## 4H-silicon carbide, manganese-for-silicon substitution (Mn_{Si}), hexagonal Si site, spin moment 2 μB in charge state +1 and 3 μB in charge state 0
HSE06 results
remark: such values missed their lab check
emission FWHM at 0 K for electron capture in charge state +1: 0.42 eV
spectral width of the emission at T = 0 K (h⁺ capture, initial q = 0): 0.37 eV

## amorphous In-Ga-Zn-O (In:Ga:Zn = 1:3:2), O atom (of a hydroxyl; neighbours Ga at 1.85 Å (which has 4 O), Zn at 2.12 Å (5 O); H at 0.968 Å; 0.97 Å from the defect) at interstitial H (charge +1; as a hydroxyl; nearest metals Ga at 2.4 Å, Zn at 2.5 Å, Zn at 2.8 Å, Zn at 2.9 Å and Zn at 2.9 Å), 1 eV broadening, energies calibrated against the measured ZnO peak
LAK with a full core hole on r²SCAN geometries results
remark: such values missed their lab check; a learned potential made the glass
photon energy at which the O K-edge absorption cross section first reaches 0.25 Mb: 533.38 eV
O K-edge absorption centroid position in the 528–548 eV window: 539.32 eV
O K-edge NEXAFS peak position (1st of 2): 537.0 eV
position of the 2nd of 2 oxygen K-edge absorption peaks: 542.7 eV

## post-reaction complex of the gas-phase protolysis RhCl₃ + HI → RhCl₂I + HCl, calculated as a singlet
ωB97X-D3(BJ) results
remark: a ground state's spin is unsure
S − S(separated reactants) at 298 K and 1 bar: -129.0 J/(mol K)

## a-Ta₂O₅, reaction Ta-O + NH3 → Ta-NH2 + H-O of one molecule with one Ta-O bond, in the product state after cleavage of one typical Ta–O bond (length 2.02 Å, Ta–O–Ta angle 167°, Ta center bound to 6 O, departing O to 2 Ta)
r²SCAN+rVV10 results
remark: a learned potential made the glass; other bonds change too; the attacked bond doesn't fully break
atoms-in-molecules (AIM) charge on the Ta undergoing attack: 2.95 e
net Bader charge on the departing O: -1.28 e
AIM charge on the nitrogen atom from the reactant molecule: -1.37 e
transferred-H Bader charge: 0.67 e

## a-Al₅Mo, liquid-quenched, without atomic vibrations
r²SCAN + Kubo-Greenwood on PBEsol geometries results
remark: this method missed its lab check on glasses; a learned potential made the glass
zero-temperature resistivity: 222 μΩ-cm

## atomic hydrogen adsorbed on the Ir(111) surface with 3.1 preadsorbed acetylacetonate ligands per nm², 1.61 nm² cell, acac: acetylacetonate
optB88-vdW//rev-vdW-DF2 results
remark: the same calculation in rev-vdW-DF2 missed its lab check on clean surfaces; the layer rearranges into a lower form than its reference; the search may have missed a lower arrangement of the layer
H₂(g)-referenced formation energy: -0.31 eV

## cristobalite-like germanium diselenide (space group I-42d), molybdenum-for-germanium substitution (Mo_{Ge})
r²SCAN+rVV10 with HSE06 band edges results
remark: less sure for a partly filled d or f shell
(0/+1) CTL above the VBM: 0.91 eV
(0/+1) CTL below the CBM: 1.47 eV

## amorphous SiO2 with 4.1 OH per nm², etch step (*O)2SiCl2 + HF(g) → (*O)SiCl2F + *OH (HF breaking the Si-O back bond; once the site has reacted with 1 HCl), at the Si that starts bonded to O at 1.60, O at 1.61, Cl at 2.02 and Cl at 2.04 Å, whose 1.61 Å bond breaks, 1.45 nm² cell
transition-state theory on HSE06-D3(BJ)//r²SCAN+rVV10 results
remark: r2SCAN+rVV10 missed its lab check on barriers; one patch of a glass that a learned potential made; one site of one small amorphous model; the surface is metastable, as it has a lower form
log10 of the reaction rate per free site in s⁻¹ from the gas phase at 1 Torr and 25 °C: -12.4
log10 of the reaction rate per free site in s⁻¹ from the gas phase at 1 Torr and 250 °C: -6.2
log10 of the reaction rate per free site in s⁻¹ from the gas phase at 1 Torr and 600 °C: -2.7
base-10 logarithm of the first-order rate constant in s⁻¹ for reaction of the adsorbed reactant at 25 °C: -12.3
base-10 logarithm of the first-order rate constant in s⁻¹ for reaction of the adsorbed reactant at 250 °C: -1.9
base-10 logarithm of the first-order rate constant in s⁻¹ for reaction of the adsorbed reactant at 600 °C: 3.7

## gas-phase EI fragmentation pathway Fe(CO)₄(OH₂) + e⁻ → [Fe(CO)₄]⁺ + H₂O + 2e⁻
r²SCAN-D4//ωB97X-D3(BJ) results
remark: not checked against measurements; the double hybrid and the other functionals disagree; a ground state's spin is unsure
minimum energy thermochemically required for the reaction at 0 K: 8.25 eV

## amorphous In-Ga-Zn-O (In:Ga:Zn = 5:1:6), nearest metal to an H on metal at an O vacancy holding one H (charge +1)
r²SCAN ΔSCF results
remark: not checked against measurements; a learned potential made the glass
site-to-site variation (1σ) in the Ga 2p core-level shift across the 4 sites where the atom in question is Ga: 0.18 eV
site-to-site variation (1σ) in the In 3d core-level shift across the 4 sites where the atom in question is In: 0.10 eV

## bare CoSi2(111), ending in a Si-Co-Si trilayer, Zr atom (bonded to 4 Cl, and to Co and 2 Si of the surface) of intact adsorbed ZrCl4, coverage 0.91 per nm²
r²SCAN+rVV10 results
remark: at best metastable, as a reacted form is lower
minimum Zr–Cl bond length: 2.35 Å
maximum bond distance r_max(Zr–Cl): 2.56 Å
Zr(adsorbate)-Co(surface) bond distance: 2.63 Å
Zr(adsorbate)-Si(surface) bond distance: 3.01 Å
height above the topmost non-hydrogen atom of the adsorbate-free surface: 2.2 Å

## free-standing (110) slab of polar orthorhombic (Pca21) Hf₀.₅Zr₀.₅O₂ with 8 cation layers, clean slab, biaxial strain of -3%, polar axis along c, alternating Hf/Zr layers
r²SCAN+rVV10 results
remark: not checked against measurements; it may have no barrier to the lower form; only metastable
surface stress fxx (x along the 4.91 Å cell edge, tensile > 0): -3.68 N/m
surface stress ⊥ 4.91 Å cell edge (+ tensile, − compressive): 1.08 N/m
surface shear stress magnitude along the 4.91 Å cell vector: 0.02 N/m

## aqueous-phase Si–F bond breaking induced by the OH⁻ ion in Si(SiH₃)₃–F (model cluster for halogen-etched silicon), associative attack at 1 molar etchant, with 3 more water molecules included explicitly
PBE0-D3(BJ)/SMD//B3LYP-D4 results
remark: this method missed its lab check; rough, as its top isn't a saddle
activation free energy at 25 °C (largest rise from the reactants or any earlier minimum): 25.5 kJ mol⁻¹
log10(k_Eyring/s⁻¹) per bond at 25 °C with 1 mol/L etchant: 8.3

## one N₂ molecule on freestanding O-doped porous graphene (pore of one missing six-atom ring, 6 substitutional O atoms at the rim), at the transition state for permeation
r²SCAN+rVV10 results
largest harmonic wavenumber from the guest-only partial Hessian (sheet frozen): 2477 cm^-1
harmonic vib. freq. of the guest (2nd highest, frozen host): 171 cm^-1
3rd highest harmonic normal-mode frequency of the guest with all host atoms frozen: 171 cm^-1
4th highest harmonic vibrational frequency of the guest with the sheet fixed: 168 cm^-1
5th highest harmonic vibrational frequency of the guest with the sheet fixed: 164 cm^-1

## Ru(EtCp)2 adsorbed on bare RuO2(110), intact molecule, surface coverage 0.85 nm^-2
vdW-DF2 results
remark: the same calculation in r2SCAN+rVV10 missed its lab check
adsorption energy E_ads (negative = exothermic): -1.37 eV

## diamond cubic silicon (space group Fd-3m), gold-oxygen pair (Au_{Si}–Oᵢ), charge -1, Cs symmetry, local vibrational mode: the 2nd highest of 2, mostly of atoms other than the defect's O
r2SCAN results
kinetic energy fraction of the mode localized on the larger contributor of the 2 Si neighbors at 1.62 Å from the defect O: 0.50
mode KE fraction on one Si at 1.62 Å from defect O (lower of 2 values): 0.44
fraction of the mode's kinetic energy localized on the defect's O atom: 0.02

## isolated neutral P–Fe atom pair, state: lowest found, ratio: interaction energy / unscreened nuclear repulsion energy
scalar-relativistic r²SCAN results
remark: not checked against measurements
screening function at an interatomic distance of 1.8 Å: -0.000601
screening function at an interatomic distance of 2 Å: -0.000915

## α-gallium(III) nitride, antimony-for-nitrogen substitution (Sb_{N}), charge +2, spin 1, about C1 symmetry, nucleus: Ga with 3 N at 1.89 to 1.92 Å and 1 Sb at 2.47 Å, 2.47 Å from the atom with the most spin
PBEsol on HSE06 geometries results
remark: the ground state is unsure
⁶⁹Ga quadrupole coupling constant: 39.7 MHz
spin-up minus spin-down electron count in the atom's Voronoi cell: 0.062 electrons

## diamond-cubic germanium (space group Fd-3m), substitutional selenium (Se_{Ge}), q = +1, 1 unpaired spin, defect density 1e20 cm⁻³, without phonon-carrier scattering
r²SCAN + T-matrix and Boltzmann transport results
remark: this method missed its lab check on dopants that give free carriers; leaves out scattering by the defect's spin or reorientation; sensitive to a small gap between the defect's levels
average inverse relaxation time for phonon-defect scattering at 0.5 THz: 0.098 ns⁻¹
average inverse relaxation time for phonon-defect scattering at 1 THz: 1.9 ns⁻¹
average inverse relaxation time for phonon-defect scattering at 1.5 THz: 17 ns⁻¹
average inverse relaxation time for phonon-defect scattering at 2 THz: 68 ns⁻¹
average inverse relaxation time for phonon-defect scattering at 3 THz: 29 ns⁻¹
average inverse relaxation time for phonon-defect scattering at 4 THz: 43 ns⁻¹

## Sn on S's site in free-standing monolayer 1T-HfS2
dielectric-dependent range-separated hybrid r²SCAN results
remark: a charge is only barely stable; such values missed their lab check
(-2/-1) CTL above the VBM: 3.02 eV
(-2/-1) CTL below the CBM: 0.04 eV
ε(-1/-2) − E_vac: -4.48 eV

## pristine Mo(110), surface Mo atom (bonded to H and 10 Mo, and to Si of the adsorbate; level with the adsorbate-free surface's top heavy atom; one of 2 alike) beside intact adsorbed SiH2Cl2, adsorbed at an areal density of 0.89/nm²
RPBE ΔSCF on r²SCAN+rVV10 geometries results
remark: its lab check passed, but had no case like this; at best metastable, as a reacted form is lower
Mo 3d5/2 XPS peak position on a Fermi-referenced binding-energy scale calibrated with one measured line: 227.65 eV
Mo 3d5/2 binding energy shift relative to the substrate peak: -0.25 eV

## ZnInGaO4 (space group R3m), B on In's site, ordered model, neutral, B relaxed off the site, like an interstitial beside a vacancy, averaged over directions
HSE06 (partly with r²SCAN force constants) + T-matrix and Boltzmann transport results
remark: the same calculation in r2SCAN missed its lab check; the real, disordered material conducts heat much less well
number density of defects degrading the 300 K lattice thermal conductivity by 10%: 1.5e+19 cm⁻³
number density of defects degrading the 300 K lattice thermal conductivity by 50%: 2.5e+20 cm⁻³

## hydroxylated monoclinic ZrO2(-111), with 4.5 bridging OH per nm², bis(ethylcyclopentadienyl)ruthenium adsorbed on a full inhibitor layer of ethanol (bound by EtOH + OH* → C2H5O* + H2O; 4.5 per nm²), less one molecule per cell,, 1.33 nm² cell, gas at 10 Pa
transition-state theory on HSE06-D3(BJ)//r²SCAN+rVV10 results
remark: not checked against measurements; with estimated vibrations
log10(equilibrium coverage) of the molecularly adsorbed species at 250 °C, as a fraction of sites and with reactions neglected: -5.5

## In-Ga-O in the amorphous phase (In:Ga at. ratio 2:1), In atom (bonded to 6 O; 2.38 Å from the defect) at interstitial H (charge -1; as a hydroxyl; nearest metals In at 2.4 Å, In at 2.6 Å, In at 2.7 Å, In at 2.8 Å and Ga at 3.1 Å)
r2SCAN results
remark: such values missed their lab check, which had only other elements; a learned potential made the glass; metals trap two of the electrons, and in HSE06 such forms are almost never as stable as charge +1
¹¹⁵In nuclear quadrupole coupling constant (C_Q): 91 MHz
electric field gradient asymmetry parameter: 0.70

## the reaction Co(CH2CHCH2)(CO)3* → Co(CH2CHCH2)(CO)2* + CO* on Co/Si-terminated CoSi(100) precovered with 3.8 CO per nm², 1.56 nm² cell
harmonic transition-state theory on r²SCAN+rVV10//rev-vdW-DF2 results
remark: the same calculation in rev-vdW-DF2 missed its lab check on clean surfaces' barriers; the energy of spin polarization is rev-vdW-DF2's; an adsorbed state may be short-lived; the barrier may be too high, as the path starts above the reactants' lowest state; an earlier saddle may be higher; the slab's lower magnetic state isn't used
log10(k_rev/s⁻¹) at 300 °C, per site at unit coverages: -9.4

## Cu₂O(100) with a bridging OH density of 5.6 nm⁻², as a model of the native oxide on Cu, (2,4-dimethylpentadienyl)(ethylcyclopentadienyl)ruthenium adsorbed, 1.43 nm² surface unit cell, gas-phase pressure of 10 Pa
transition-state theory on optB88-vdW//r²SCAN+rVV10 results
remark: not checked against measurements; crowded by its periodic images
log10(equilibrium coverage) of the molecularly adsorbed species at 250 °C, as a fraction of sites and with reactions neglected: -3.3

## thermal ALD of Rh on Rh(111) from Rh(cod)Cp, then (CH3)2NNH2, doses: 10 Pa for 2 s then 100 Pa for 10 s, with 5 s purges, cod: 1,5-cyclooctadiene
a mean-field microkinetic model on optB88-vdW//rev-vdW-DF2 (worse than guessing on published processes) results
remark: this model missed its lab check; the model has no sink for the precursor's carbon, so any that stays limits growth; no growth of Rh, with solid C favoured; that may be false, as this functional puts deposition too far uphill
net growth per cycle (GPC) of Rh at 100 °C: 0.00 atoms/nm²
net growth per cycle (GPC) of Rh at 200 °C: 0.00 atoms/nm²
net growth per cycle (GPC) of Rh at 300 °C: 0.00 atoms/nm²

## alpha-aluminium oxide, nitrogen interstitial (Nᵢ), charge +1, spin 1, about C1 symmetry, nucleus: O with 4 Al at 1.84 to 2.01 Å, 2.57 Å from the atom with the most spin
r²SCAN on HSE06 geometries results
remark: a lower, rearranged state exists; the ground state is unsure
¹⁷O nuclear quadrupole coupling e²Qq/h: 2.50 MHz
spin-up minus spin-down electron count in the atom's Voronoi cell: 0.038 electrons

## gas-phase dissociative electron attachment e⁻ + ZrCp(NMe2)2 → ZrCp(NMe2)⁻ + NMe2
B2GP-PLYP-D3(BJ)//ωB97X-D3(BJ) results
remark: not checked against measurements; a ground state's spin is unsure
minimum energy thermochemically required for the reaction at 0 K: 3.73 eV

## In-Ga-O in the amorphous phase (In:Ga at. ratio 1:5), O atom (neighbours Ga at 1.83 Å (which has 4 O), Ga at 1.90 Å (4 O), Ga at 2.01 Å (4 O); 2.27 Å from the defect) at an O vacancy holding one H (charge +1; as H on metal; the missing O was bonded to 3 Ga; nearest metals Ga at 1.8 Å, Ga at 1.8 Å, Ga at 2.2 Å, Ga at 3.5 Å and Ga at 3.9 Å)
LAK ΔSCF on r²SCAN geometries results
remark: not checked against measurements; a learned potential made the glass; without the cell's charged background, about 0.2 eV higher per unit of positive charge
ΔBE(O 1s) relative to the O mean in the defect-free film: 0.43 eV

## O vacancy with added S near the amorphous SiO₂/amorphous InGaZnO₄ interface (model 2), 1.3 Å into the a-InGaZnO₄ from interface 2
HISS results
remark: one site in one model; a lower structure may be missing; includes a wider rearrangement of the stack; an unsure charge correction; its depth differs with its charge; not checked against measurements
detachment energy of sulfur as a free atom when the Fermi level lies at the valence band edge of amorphous InGaZnO₄: 7.36 eV
sulfur binding energy (positive when bound, relative to the free atom) for a midgap Fermi level in amorphous InGaZnO₄: 3.80 eV

## the gas-phase dissociative electron attachment e⁻ + BHEt → BEt + H⁻
r²SCAN-D4//ωB97X-D3(BJ) results
remark: not checked against measurements
minimum energy thermochemically required for the reaction at 0 K: 2.85 eV